First-principles data

With HSE06 hybrid DFT, we obtain for BaSe2S (No. 113) a theoretical smallest valence-to-conduction band separation at the same k-point of 2.02 eV and a theoretical electronic band gap E_g with SOC included of 1.85 eV.

Calculations on Mg4CdS5 (I-4m2) with HSE06 hybrid DFT yield a theoretical smallest valence-to-conduction band separation at the same k-point of 3.74 eV.

With HSE06 hybrid DFT, we obtain for Ag2CdGeTeS3 (No. 8) a theoretical smallest valence-to-conduction band separation at the same k-point of 1.19 eV and a theoretical electronic band gap E_g with SOC included of 1.12 eV.

With HSE06 hybrid DFT, we obtain for thallium tantalum selenide (No. 217) a theoretical smallest valence-to-conduction band separation at the same k-point of 2.79 eV.